{"compound": "polar orthorhombic (Pca21) Hf0.5Zr0.5O2 with S on 3.12% of the anion sites", "system": "stress-free, one quasi-random Hf16Zr16O62S2 cell", "method": "DFT-LDA", "orientationally averaged static dielectric constant, clamped cell": 23.5, "static dielectric constant along the long a axis at fixed strain": 21.2, "ε22^S (static)": 25.4, "static dielectric constant along the polar c axis at fixed strain": 23.8}
{"compound": "P42/nmc tetragonal Hf0.5Zr0.5O2, Ca on 3.12% of cation sites, compensating O vacancies on 1.56% of O sites", "system": "clamped to the polar phase's (001) plane at 0% biaxial strain, in its own lowest orientation, one quasi-random Zr16Hf15CaO63 cell", "method": "DFT (PBEsol)", "remark": "the same calculation in r2SCAN+rVV10 missed its lab check; functionals disagree widely", "orientationally averaged static dielectric constant, clamped cell": 70.5, "static permittivity normal to the film at fixed strain, with its fourfold axis in the film's plane": 93.7, "minimum principal value of the static relative permittivity tensor at fixed strain": 20.2, "ε2^S (static, ε1^S ≤ ε2^S ≤ ε3^S, principal values)": 92.0, "largest principal low-frequency dielectric constant, clamped (fixed strain)": 99.2}